First-principles data

Q: What does SevenNet-l3i5 (machine-learned potential) give for the Y-Sc-Ir-Ni compound YScIrNi (space group #216)?
A: The Voigt–Reuss–Hill shear modulus is 30.73 GPa, the Young's modulus (Voigt–Reuss–Hill average) is 85.43 GPa, the stiffness matrix element C11 is 171.9 GPa, the stiffness matrix element C12 is 108.4 GPa, the stiffness matrix element C44 is 30.07 GPa and the ν (Hill average) is 0.390.

Task: estimate the DFT-PBEsol result for Cd2Hg2SeTe3 (space group Pmm2).
Answer: Voigt–Reuss–Hill shear modulus 13.91 GPa, Young's modulus (Voigt–Reuss–Hill average) 37.71 GPa, ν (Hill average) 0.356, longitudinal wave speed c$_{L}$ in a polycrystal 3.004 km s⁻¹, shear sound speed (polycrystalline) 1.421 km s⁻¹ and θ$_{D}$ from the mean sound velocity 148.7 K

Q: What does SevenNet-l3i5 (machine-learned potential) give for La$_{2}$MgO$_{2}$ (lanthanum magnesium oxide) (space group #139)?
A: The Voigt–Reuss–Hill shear modulus is 11.74 GPa, the Young's modulus (Voigt–Reuss–Hill average) is 32.45 GPa, the stiffness matrix element C11 is 73.54 GPa, the stiffness matrix element C12 is 61.72 GPa, the stiffness matrix element C13 is 43.07 GPa and the stiffness matrix element C33 is 38.96 GPa.

Q: What does SevenNet-l3i5 (machine-learned potential) give for LuAlSi$_{2}$ (lutetium aluminum silicide) (space group #164)?
A: The Voigt–Reuss–Hill shear modulus is 16.41 GPa, the Young's modulus (Voigt–Reuss–Hill average) is 46.26 GPa, the stiffness matrix element C11 is 110.0 GPa, the stiffness matrix element C12 is 86.99 GPa, the stiffness matrix element C13 is 69.65 GPa and the stiffness matrix element C33 is 98.57 GPa.

Q: What does PET-OMat-S (machine-learned potential) give for CuNiSn (space group P42/mmc)?
A: The Voigt–Reuss–Hill shear modulus is 41.66 GPa, the Young's modulus (Voigt–Reuss–Hill average) is 110.9 GPa, the stiffness matrix element C11 is 194.5 GPa, the stiffness matrix element C12 is 22.42 GPa, the stiffness matrix element C13 is 95.53 GPa and the stiffness matrix element C33 is 193.7 GPa.

Q: What does SevenNet-0 (machine-learned potential) give for Ta$_{2}$TiN$_{3}$ (tantalum titanium nitride) (space group #38)?
A: The Voigt–Reuss–Hill shear modulus is 149.3 GPa, the Young's modulus (Voigt–Reuss–Hill average) is 387.6 GPa, the ν (Hill average) is 0.298, the longitudinal wave speed c$_{L}$ in a polycrystal is 6.652 km s⁻¹, the shear sound speed (polycrystalline) is 3.570 km s⁻¹ and the θ$_{D}$ from the mean sound velocity is 539.1 K.

Q: What does DFT-PBEsol give for NaICl$_{6}$ (space group #148)?
A: The Voigt–Reuss–Hill shear modulus is 5.51 GPa, the Young's modulus (Voigt–Reuss–Hill average) is 14.30 GPa, the stiffness matrix element C11 is 19.02 GPa, the stiffness matrix element C12 is 6.70 GPa and the stiffness matrix element C13 is 8.17 GPa.

Task: estimate the rev-vdW-DF2 result for Ra$_{2}$AsI (space group #166).
Answer: Voigt–Reuss–Hill shear modulus 13.05 GPa, Young's modulus (Voigt–Reuss–Hill average) 33.25 GPa, stiffness matrix element C11 44.15 GPa, stiffness matrix element C12 13.90 GPa and stiffness matrix element C13 17.80 GPa

Task: estimate the DFT-PBEsol result for Ag$_{3}$SbS$_{2}$Te$_{2}$ (space group #5).
Answer: Voigt–Reuss–Hill shear modulus 11.00 GPa, Young's modulus (Voigt–Reuss–Hill average) 29.76 GPa, Γ-point frequency of the computational cell's topmost phonon branch 304.4 cm⁻¹, ν (Hill average) 0.353, longitudinal wave speed c$_{L}$ in a polycrystal 2.868 km s⁻¹ and shear sound speed (polycrystalline) 1.366 km s⁻¹

Task: estimate the PET-OMat-S (machine-learned potential) result for ordered In$_{0.5}$Ga$_{0.5}$Sb$_{0.25}$As$_{0.75}$ (space group #160).
Answer: Voigt–Reuss–Hill shear modulus 27.05 GPa, Young's modulus (Voigt–Reuss–Hill average) 68.61 GPa, stiffness matrix element C11 90.02 GPa, stiffness matrix element C12 31.88 GPa, stiffness matrix element C13 25.51 GPa and stiffness matrix element C33 98.54 GPa

Task: estimate the PET-OMAD-S (machine-learned potential) result for ordered Sc$_{0.625}$In$_{0.375}$N (space group #71).
Answer: Voigt–Reuss–Hill shear modulus 122.5 GPa, Young's modulus (Voigt–Reuss–Hill average) 301.9 GPa, ν (Hill average) 0.232, longitudinal wave speed c$_{L}$ in a polycrystal 7.622 km s⁻¹, shear sound speed (polycrystalline) 4.503 km s⁻¹ and θ$_{D}$ from the mean sound velocity 654.2 K

Task: estimate the PET-OMat-S (machine-learned potential) result for TaNb$_{5}$S$_{6}$ (tantalum niobium sulfide) (space group #162).
Answer: Voigt–Reuss–Hill shear modulus 100.8 GPa, Young's modulus (Voigt–Reuss–Hill average) 253.8 GPa, Γ-point frequency of the computational cell's topmost phonon branch 377.4 cm⁻¹, E$_{mix}$ (ref. NbS and TaS, both P63/mmc) -1.492 meV atom⁻¹, ν (Hill average) 0.259 and longitudinal wave speed c$_{L}$ in a polycrystal 6.463 km s⁻¹

Q: What does MACE-MPA-0 (machine-learned potential) give for Sr3Ca2Bi2O2 (space group P-4m2)?
A: The Voigt–Reuss–Hill shear modulus is 24.84 GPa, the Young's modulus (Voigt–Reuss–Hill average) is 62.96 GPa, the Γ-point frequency of the computational cell's topmost phonon branch is 390.8 cm⁻¹, the ν (Hill average) is 0.267, the longitudinal wave speed c$_{L}$ in a polycrystal is 3.851 km s⁻¹ and the shear sound speed (polycrystalline) is 2.170 km s⁻¹.

Q: What does DFT-PBEsol give for InScY$_{4}$Sb$_{6}$ (indium scandium yttrium antimonide) (space group #8)?
A: The Voigt–Reuss–Hill shear modulus is 7.62 GPa, the Young's modulus (Voigt–Reuss–Hill average) is 21.65 GPa, the ν (Hill average) is 0.421, the longitudinal wave speed c$_{L}$ in a polycrystal is 3.333 km s⁻¹, the shear sound speed (polycrystalline) is 1.233 km s⁻¹ and the θ$_{D}$ from the mean sound velocity is 128.1 K.

Task: estimate the SG4 result for KNa$_{2}$Au$_{3}$Sb$_{2}$ (potassium sodium gold antimonide) (space group #166).
Answer: Voigt–Reuss–Hill shear modulus 16.53 GPa, Young's modulus (Voigt–Reuss–Hill average) 41.93 GPa, stiffness matrix element C11 53.22 GPa, stiffness matrix element C12 23.93 GPa, stiffness matrix element C13 17.86 GPa and stiffness matrix element C33 47.16 GPa

Q: What does SevenNet-0 (machine-learned potential) give for BeHgGeSe4 (space group I-4)?
A: The Voigt–Reuss–Hill shear modulus is 15.07 GPa, the Young's modulus (Voigt–Reuss–Hill average) is 39.12 GPa, the stiffness matrix element C11 is 44.90 GPa, the stiffness matrix element C12 is 23.30 GPa, the stiffness matrix element C13 is 26.89 GPa and the stiffness matrix element C33 is 48.09 GPa.

Q: What does PET-MAD-S 1.6 (machine-learned potential) give for ordered Cs$_{0.5}$K$_{1.5}$Te (space group #115)?
A: The Voigt–Reuss–Hill shear modulus is 5.47 GPa, the Young's modulus (Voigt–Reuss–Hill average) is 14.37 GPa, the stiffness matrix element C11 is 20.71 GPa, the stiffness matrix element C12 is 9.70 GPa, the stiffness matrix element C13 is 7.90 GPa and the stiffness matrix element C33 is 22.64 GPa.

Q: What does PET-OMAD-S (machine-learned potential) give for Ca4BiTe2Cl (space group I4/mmm)?
A: The Voigt–Reuss–Hill shear modulus is 22.06 GPa, the Young's modulus (Voigt–Reuss–Hill average) is 54.37 GPa, the stiffness matrix element C11 is 85.47 GPa, the stiffness matrix element C12 is 10.66 GPa, the stiffness matrix element C13 is 12.20 GPa and the stiffness matrix element C33 is 65.41 GPa.

Task: estimate the PET-MAD-S 1.6 (machine-learned potential) result for SrYF5 (space group P-1).
Answer: Voigt–Reuss–Hill shear modulus 28.50 GPa, Young's modulus (Voigt–Reuss–Hill average) 72.38 GPa, ν (Hill average) 0.270, longitudinal wave speed c$_{L}$ in a polycrystal 4.856 km s⁻¹, shear sound speed (polycrystalline) 2.727 km s⁻¹ and θ$_{D}$ from the mean sound velocity 352.7 K

Task: estimate the PET-OMAD-S (machine-learned potential) result for ordered W$_{0.75}$Mo$_{0.25}$Ta$_{2}$ (space group #71).
Answer: Voigt–Reuss–Hill shear modulus 43.57 GPa, Young's modulus (Voigt–Reuss–Hill average) 122.2 GPa, Γ-point frequency of the computational cell's topmost phonon branch 214.6 cm⁻¹, E$_{mix}$ (ref. WMo$_{3}$ and WTa$_{3}$, both Fm$\bar{3}$m) -42.80 meV atom⁻¹, ν (Hill average) 0.402 and longitudinal wave speed c$_{L}$ in a polycrystal 3.929 km s⁻¹

Q: What does DFT-PBEsol give for ScBa$_{2}$TaO$_{6}$ (scandium barium tantalum oxide) (space group #38)?
A: The Voigt–Reuss–Hill shear modulus is 84.39 GPa, the Young's modulus (Voigt–Reuss–Hill average) is 211.2 GPa, the ν (Hill average) is 0.252, the longitudinal wave speed c$_{L}$ in a polycrystal is 5.951 km s⁻¹, the shear sound speed (polycrystalline) is 3.429 km s⁻¹ and the θ$_{D}$ from the mean sound velocity is 472.6 K.

Task: estimate the optB88-vdW result for LiPd2H (space group Fd-3m).
Answer: Voigt–Reuss–Hill shear modulus 8.54 GPa, Young's modulus (Voigt–Reuss–Hill average) 24.65 GPa, stiffness matrix element C11 81.91 GPa, stiffness matrix element C12 68.32 GPa, stiffness matrix element C44 9.94 GPa and ν (Hill average) 0.444

Task: estimate the MACE-MPA-0 (machine-learned potential) result for Ca3Sc4O9 (space group R-3).
Answer: Voigt–Reuss–Hill shear modulus 64.30 GPa, Young's modulus (Voigt–Reuss–Hill average) 165.6 GPa, stiffness matrix element C11 227.4 GPa, stiffness matrix element C12 93.69 GPa, stiffness matrix element C13 60.05 GPa and stiffness matrix element C33 290.9 GPa

Task: estimate the DFT-PBEsol result for LaGeNO2 (space group Imma).
Answer: Voigt–Reuss–Hill shear modulus 97.31 GPa, Young's modulus (Voigt–Reuss–Hill average) 248.9 GPa, ν (Hill average) 0.279, longitudinal wave speed c$_{L}$ in a polycrystal 6.529 km s⁻¹ and shear sound speed (polycrystalline) 3.615 km s⁻¹

Task: estimate the DFT-PBEsol result for Cd3Hg2SeTe4 (space group R3m).
Answer: Voigt–Reuss–Hill shear modulus 13.97 GPa, Young's modulus (Voigt–Reuss–Hill average) 37.83 GPa, stiffness matrix element C11 66.01 GPa, stiffness matrix element C12 34.04 GPa, stiffness matrix element C13 29.47 GPa and stiffness matrix element C33 69.35 GPa

Task: estimate the SevenNet-l3i5 (machine-learned potential) result for PbLa2TiO6 (space group P21/c).
Answer: Voigt–Reuss–Hill shear modulus 45.07 GPa, Young's modulus (Voigt–Reuss–Hill average) 118.3 GPa, ν (Hill average) 0.312, longitudinal wave speed c$_{L}$ in a polycrystal 4.872 km s⁻¹, shear sound speed (polycrystalline) 2.547 km s⁻¹ and θ$_{D}$ from the mean sound velocity 343.8 K

Task: estimate the MACE-MPA-0 (machine-learned potential) result for BaLa2Ru (space group R3m).
Answer: Voigt–Reuss–Hill shear modulus 8.22 GPa, Young's modulus (Voigt–Reuss–Hill average) 21.79 GPa, stiffness matrix element C11 40.19 GPa, stiffness matrix element C12 20.66 GPa, stiffness matrix element C13 12.63 GPa and stiffness matrix element C33 24.85 GPa

Q: What does DFT-PBEsol give for zircon-type ScVO4 (space group I41/amd)?
A: The Voigt–Reuss–Hill shear modulus is 47.08 GPa, the Young's modulus (Voigt–Reuss–Hill average) is 128.7 GPa, the stiffness matrix element C11 is 270.8 GPa, the stiffness matrix element C12 is 85.50 GPa, the stiffness matrix element C13 is 109.0 GPa and the stiffness matrix element C33 is 308.3 GPa.

Task: estimate the PET-OMAD-S (machine-learned potential) result for PbSi$_{5}$C$_{6}$ (space group #21).
Answer: Voigt–Reuss–Hill shear modulus 132.2 GPa, Young's modulus (Voigt–Reuss–Hill average) 322.7 GPa, ν (Hill average) 0.220, longitudinal wave speed c$_{L}$ in a polycrystal 8.503 km s⁻¹, shear sound speed (polycrystalline) 5.092 km s⁻¹ and θ$_{D}$ from the mean sound velocity 745.5 K

Q: What does PET-OMAD-S (machine-learned potential) give for Zr$_{3}$Pd$_{4}$BiAs$_{3}$ (zirconium palladium bismuth arsenide) (space group #23)?
A: The Voigt–Reuss–Hill shear modulus is 34.50 GPa, the Young's modulus (Voigt–Reuss–Hill average) is 93.45 GPa, the Γ-point frequency of the computational cell's topmost phonon branch is 241.5 cm⁻¹, the E$_{mix}$ (ref. Zr$_{3}$Pd$_{4}$As$_{4}$ and Zr$_{3}$Pd$_{4}$Bi$_{4}$, both I$\bar{4}$2m) is 21.74 meV atom⁻¹, the ν (Hill average) is 0.354 and the longitudinal wave speed c$_{L}$ in a polycrystal is 4.326 km s⁻¹.

Task: estimate the GFN1-xTB (tight binding) result for Sn$_{7}$Ge$_{4}$Si (space group #156).
Answer: Voigt–Reuss–Hill shear modulus 17.53 GPa, Young's modulus (Voigt–Reuss–Hill average) 47.45 GPa, stiffness matrix element C11 75.37 GPa, stiffness matrix element C12 41.19 GPa, stiffness matrix element C13 40.30 GPa and stiffness matrix element C33 93.88 GPa

Task: estimate the MACE-MPA-0 (machine-learned potential) result for the Mo-Rh compound Mo$_{3}$Rh$_{5}$ (space group #38).
Answer: Voigt–Reuss–Hill shear modulus 137.9 GPa, Young's modulus (Voigt–Reuss–Hill average) 355.8 GPa, ν (Hill average) 0.291, longitudinal wave speed c$_{L}$ in a polycrystal 6.378 km s⁻¹, shear sound speed (polycrystalline) 3.465 km s⁻¹ and θ$_{D}$ from the mean sound velocity 471.9 K